Sr3Ga3Ge2SbO14 [P321] (+3% biaxial strain in the (0001) plane) was studied in r2SCAN (remark: without LO-TO splitting), where its highest optical phonon frequency at Γ equals 811 cm-1.
Within PET-MAD-S 1.6+D3(BJ) (machine-learned potential), ordered HfS1.5Se0.5 [Pm] (biaxially strained by -0.75% in the (100) plane) (remark: without LO-TO splitting) is found to have a highest optical phonon frequency at Γ of 323 cm-1.